Task: estimate the HSE06+D3(BJ) result for an interstitial O atom close to the interface of amorphous Al₂O₃ with single-layer MoS₂ (0.2 Å into the monolayer MoS2 from interface 1, bonded to 1 S at charge 0, bonded to 1 Al + 1 S at charge -2) (remark: one site in one model; one charge is only metastable; includes a wider rearrangement of the stack; the defect moves or rebonds away from this site; not converged with the cell's size; this method missed its lab check; includes rebonding).
Answer: configuration coordinate displacement ΔQ for the 0/-2 transition 17.2 amu^½ Å